formula & space group & system & functional & remark & result & observed \\
\hline
GaSO3H & P-1 & - & DD-r²SCANH & - & calculated band gap 7.53 eV & - \\
BaIrGa6 & P4/mmm & Ga_Ir^{×}, 32-atom cell, from the pure elements & DFT-r2SCAN & - & formation energy 0.99 eV & - \\
Pd5InSe & P4/mmm & Sn substituting for In, 1 in 4 & rev-vdW-DF2 & doubtful: it includes the strain energy of another functional's geometry & substitution energy 0.50 eV & - \\
LiAgC2 & P-6m2 & (11-20) face, 9.4 Å film & DFT-HSE06 & - & calculated smallest direct gap 3.024 eV & - \\
Ta2O5 & Cmmm & F_O (site 2 of 3), 10% F & DFT-r2SCAN & - & calculated widest gap near the Fermi level 2.110 eV; calculated gap between filled and empty levels 0.000 eV & undoped Ta2O5 (phase not stated): band gap 3.9 eV \\
RbHS & R3m & (11-20) face, 7.7 Å film & DFT-PBEsol & - & surface energy 0.19 J/m2 & - \\
ordered In0.25Al0.75P & Cm & - & DFT-r2SCAN & - & lattice constant a 14.63 Å; lattice constant b 3.937 Å; lattice constant c 6.821 Å & - \\
BaNb2O6 & Pbam & Ir substituting for Nb, 1 in 8 & DFT-r2SCAN & - & substitution energy 8.51 eV & - \\
Mg3Ag4Al & R-3m & V_Ag^{×} (14-fold site), 32-atom cell, from the pure elements & DFT-r2SCAN & - & formation energy 0.76 eV & - \\
ScHfCoCu & F-43m & - & DFT-PBEsol & - & density of states within about 0.4 eV of the Fermi level 0.774 states/eV per atom; spin polarisation near the Fermi level -0.41 %; largest spin moment on one atom 0.077 μB & - \\
ZrMoO4 & I41/amd & (110) face, 5.3 Å film & DFT-HSE06 & - & surface energy 1.74 J/m2 & - \\
TiCuAu8 & C2/m & - & MACE-MPA-0 (machine-learned potential) & - & formation energy -0.12 eV/atom & - \\
LaYO3 & C2/m & - & HISS & - & volume 14.9 Å³/atom & - \\
TaNbVW & F-43m & - & PET-OMat-S (machine-learned potential) & - & shear modulus (Hill average) 33.99 GPa; Young's modulus (Hill average) 96.38 GPa; elastic constant C11 272.6 GPa; elastic constant C12 157.1 GPa; elastic constant C44 23.49 GPa; Poisson's ratio (Hill average) 0.418 & - \\
Zr3Ti3Sn2Si & P-62m & Sb_Sn, 25% Sb & DFT-HSE06 & - & density of states within about 0.4 eV of the Fermi level 0.317 states/eV per atom & - \\
SrAu2Ag2 & I4/mmm & (100) face, 8.3 Å film & DFT-HSE06 & - & work function 3.36 eV & - \\
Pd3Au2AgSn6 & C2/m & - & MS-B86bl & - & density of states within about 0.4 eV of the Fermi level 0.345 states/eV per atom & - \\
SrLaCo2O5 & P4/mmm & - & r²SCAN+rVV10 & - & net magnetic moment 0.65 μB/atom & - \\
Nb3B4 & C2/m & Zr substituting for Nb (7-fold site), 1 in 15 & DFT-r2SCAN & - & substitution energy 0.00 eV & - \\
ZnGaNO & Pmc21 & - & DFT-r2SCAN & - & lattice constant a 3.208 Å; lattice constant b 5.606 Å; lattice constant c 5.211 Å & - \\
MoNi8 & I4/mmm & (100) face, 11.2 Å film & DFT-PBEsol & - & mean distance to the nearest neighbour 2.429 Å; distance between the film's outermost nuclei 9.777 Å; shortest distance between two atoms 2.352 Å & - \\
SrZnSb2 & P4/nmm & K_Sr, 1 in 8 & optB88-vdW & - & density of states within about 0.4 eV of the Fermi level 0.231 states/eV per atom & - \\
MnFeAs & P-62m & (10-10) face, 16.1 Å film & PBEsol+DMFT & - & largest lasting moment of a d shell in the paramagnet 3.582 μB; largest instantaneous moment of a d shell 3.719 μB & - \\
TaCu2Al & P4mm & (110) face, 4.0 Å film & DFT-r2SCAN & - & density of states within about 0.2 eV of the Fermi level 0.687 states/eV per atom & - \\
MnPt3O8 & R-3m & - & DFT (LDA) & not the ground state & bulk modulus 81 GPa & - \\
SiO2 & P6322 & Li_Si, 1 in 12 & optB88-vdW & - & calculated widest gap near the Fermi level 4.615 eV; calculated gap between filled and empty levels 0.034 eV & undoped SiO2 (amorphous, fused silica): band gap 9.0 eV (298 K) \\
ordered SrBa1.5Ca0.5NSb & Fmmm & - & vdW-DF2 & - & elastic Debye temperature 262.6 K & - \\
Hf2PtAu & - & (001) surface slab, about 13 Å thick (on the ordered crystal's own axes) & DFT-HSE06 & - & work function 3.06 eV & - \\
ordered In0.25Ga0.75Te0.25Se0.75 & P3m1 & Bi_Te, 1 in 4 & HSE06+D3(BJ) & doubtful & net spin moment of the cell 0.000 μB; largest spin moment on one atom 0.000 μB & - \\
ordered In0.5Ga0.25Al0.25As & P3m1 & - & DFT-r2SCAN & - & lattice constant a 4.152 Å; lattice constant c 13.72 Å & - \\
In3NAsSb & Cm & neutral In vacancy (site 2 of 3), 36-atom cell, from the pure elements & r²SCAN+D3(BJ) & - & formation energy 2.06 eV & - \\
AgAl5Se8 & P-42m & - & DFT-r2SCAN & - & formation energy -0.92 eV/atom & - \\